Ge3Sn8C in P3m1, +1.5% (0001) biaxial strain by GFN1-xTB (tight binding) (remark: doubtful: it relaxed to a cell whose proportions differ from the given one's by over 8%) => E_strain 3.707 meV atom⁻¹, mean in-plane stress σ_∥ (positive = tensile) 1.375 GPa